Calculated properties

Task: estimate the PBE+U result for Rb$_5$Mn$_2$FeO$_6$ (I$\bar{4}$2d).
Answer: formation energy -1.61 eV/atom

Task: estimate the GGA-PBEsol result for TiNbN$_2$ (C2/m).
Answer: formation energy -1.60 eV/atom

Task: estimate the PET-OMat-S (machine-learned potential) result for Ti$_2$CN (R$\bar{3}$m).
Answer: formation energy -1.37 eV/atom

Task: estimate the PET-OMat-S (machine-learned potential) result for PtNiGeSi (P2$_1$).
Answer: formation energy -0.32 eV/atom

Q: What does WC give for TiMoCo$_2$Al$_4$ (Pmm2) (remark: doubtful: it includes the strain energy of another functional's geometry)?
A: The formation energy is -0.20 eV/atom.

Q: What does GGA-PBE give for Cs$_2$LiAsBr$_6$ (P4/mmm) (remark: doubtful: it includes the strain energy of another functional's geometry)?
A: The formation energy is -1.26 eV/atom.

Q: What does GGA-PBE give for rhombohedral sodium niobate (R3c) (remark: doubtful: it includes the strain energy of another functional's geometry)?
A: The formation energy is -2.49 eV/atom.
Measurements on NaNbO3 (Pbcm) find a formation enthalpy of -1315.9 kJ/mol (298 K).

Task: estimate the SevenNet-l3i5 (machine-learned potential) result for NaAgO (P$\bar{4}$3m).
Answer: formation energy -0.57 eV/atom

Task: estimate the MACE-MPA-0 (machine-learned potential) result for Zr$_2$TiTaSi$_8$ (P2).
Answer: formation energy -0.50 eV/atom

Q: What does LDA give for Ga$_3$AlB$_2$N$_6$ (Cm) (remark: doubtful: it includes the strain energy of another functional's geometry)?
A: The formation energy is -0.48 eV/atom.

Task: estimate the GGA-PBEsol result for Cd$_2$BVO$_6$ (R3).
Answer: formation energy -1.82 eV/atom

Q: What does SCAN give for Ba$_2$ZrTiO$_6$ (Amm2) (remark: doubtful: it includes the strain energy of another functional's geometry)?
A: The formation energy is -3.59 eV/atom.